First-principles data

We ran DFT-r2SCAN on ruthenium monoaluminide (Pm$\bar{3}$m) (uniaxial tension along [100] superimposed on a constant hydrostatic pressure of 4 GPa, other stress components relaxed, stress and strain relative to the hydrostatic state) and found that its volume change (at 1% tensile strain) is 0.4 %, its volume change (at 2.5% tensile strain) is 0.9 %, its volume change (at 5% tensile strain) is 1.9 %, its volume change (at 7.5% tensile strain) is 2.9 %, its volume change (at 10% tensile strain) is 3.9 % and its volume change (at 12.5% tensile strain) is 4.9 %.
When moly disilicide (I4/mmm) (C11b crystal, equal tensile stress in all directions) is calculated with DFT-r2SCAN, the volume change (at 12% mean linear strain) is 40.5 % and the volume change (at 14% mean linear strain) is 48.1 %.
We ran DFT-r2SCAN on Ge (Fd-3m) (in tension along [210], other stresses relaxed) and found that its volume change (at 1% tensile strain) is 0.6 %, its volume change (at 2.5% tensile strain) is 1.4 %, its volume change (at 5% tensile strain) is 3.0 %, its volume change (at 7.5% tensile strain) is 4.4 %, its volume change (at 10% tensile strain) is 5.8 % and its volume change (at 12.5% tensile strain) is 7.4 %.
We ran DFT-r2SCAN on WSi2 (I4/mmm) (C11b structure, in tension along [110], other stresses relaxed) (remark: past the first instability in r2SCAN) and found that its volume change (at 12.5% tensile strain) is 9.9 %, its volume change (at 15% tensile strain) is 12.0 %, its volume change (at 17.5% tensile strain) is 14.1 %, its volume change (at 20% tensile strain) is 16.2 %, its volume change (at 22.5% tensile strain) is 18.3 % and its volume change (at 25% tensile strain) is 20.5 %.
When C (Fd-3m) (in biaxial tension in (100), equal strains in the plane, free along its normal) is calculated with DFT-r2SCAN, the volume change (at 24% biaxial strain) is 45.9 %, the volume change (at 26% biaxial strain) is 49.5 %, the volume change (at 28% biaxial strain) is 53.0 %, the volume change (at 30% biaxial strain) is 56.5 % and the volume change (at 32% biaxial strain) is 59.8 %.
We ran DFT-r2SCAN on Si (Fd-3m) (in uniaxial strain normal to (111), lateral lattice held) and found that its volume change (at 1.2% tensile strain) is 1.2 %, its volume change (at 3% tensile strain) is 3.0 %, its volume change (at 6% tensile strain) is 6.0 %, its volume change (at 9% tensile strain) is 9.0 %, its volume change (at 12% tensile strain) is 12.0 % and its volume change (at 15% tensile strain) is 15.0 %.
We ran DFT-r2SCAN on an ordered alloy with Si substituting for 1 of 8 N atoms in gallium(III) nitride (P6$_3$mc) (WZ structure, P3m1 Ga$_8$N$_7$Si cell, charge state q = 0, tension ∥ [0001], other σ$_{ij}$ = 0) and found that its volume change (at 1% tensile strain) is 0.6 %, its volume change (at 2.5% tensile strain) is 1.5 %, its volume change (at 5% tensile strain) is 3.1 %, its volume change (at 7.5% tensile strain) is 4.9 %, its volume change (at 8.8% tensile strain) is 5.9 % and its volume change (at 9.6% tensile strain) is 6.5 %.
When indium(III) phosphide (F$\bar{4}$3m) (under uniaxial tension along [111], all other stress components relaxed) is calculated with DFT-r2SCAN, the volume change (at 15% tensile strain) is 10.4 %, the volume change (at 16.4% tensile strain) is 11.8 %, the volume change (at 17.5% tensile strain) is 12.9 %, the volume change (at 18.8% tensile strain) is 14.3 % and the volume change (at 20% tensile strain) is 15.7 %.
When an ordered alloy with Y on 1 of 4 Al sites in AlN (P63mc) (wurtzite structure, neutral Al3YN4 cell of symmetry P3m1, Y fills whole (0001) planes, in tension along [0001], other stresses relaxed) is calculated with DFT-r2SCAN, the volume change (at 1% tensile strain) is 0.5 %, the volume change (at 2.5% tensile strain) is 1.3 %, the volume change (at 5% tensile strain) is 2.8 %, the volume change (at 7.5% tensile strain) is 4.5 %, the volume change (at 10% tensile strain) is 6.3 % and the volume change (at 12.5% tensile strain) is 8.3 %.
When TaN (P-6m2) (WC-type structure, in shear on (10-10) along [0001], other stresses relaxed) is calculated with DFT-r2SCAN, the volume change (at 1.4% shear strain) is 0.0 %, the volume change (at 3.5% shear strain) is 0.1 %, the volume change (at 7% shear strain) is 0.5 %, the volume change (at 10.5% shear strain) is 1.0 %, the volume change (at 12.2% shear strain) is 1.4 % and the volume change (at 14% shear strain) is 1.8 %.
We ran DFT-r2SCAN on SiC (F-43m) (in shear on (111) along [1-10], other stresses relaxed) and found that its volume change (at 42% shear strain) is -5.3 %.
When metallic rhodium (Fm$\bar{3}$m) (fully relaxed (111)[1$\bar{1}$0] shear deformation) is calculated with DFT-r2SCAN, the volume change (at 1.4% shear strain) is 0.0 %, the volume change (at 3.5% shear strain) is 0.1 %, the volume change (at 7% shear strain) is 0.3 %, the volume change (at 10.5% shear strain) is 0.6 %, the volume change (at 12.2% shear strain) is 0.8 % and the volume change (at 14% shear strain) is 1.0 %.
When iridium (Fm$\bar{3}$m) ([111] tensile test under a steady hydrostatic tensile preload of 2 GPa, otherwise free to deform, stress and strain zeroed after preloading) is calculated with DFT-r2SCAN (remark: past the first instability in r2SCAN), the volume change (at 7.5% tensile strain) is 4.9 %, the volume change (at 10% tensile strain) is 6.7 %, the volume change (at 12.5% tensile strain) is 8.5 %, the volume change (at 15% tensile strain) is 10.0 %, the volume change (at 17.5% tensile strain) is 11.7 % and the volume change (at 20% tensile strain) is 13.4 %.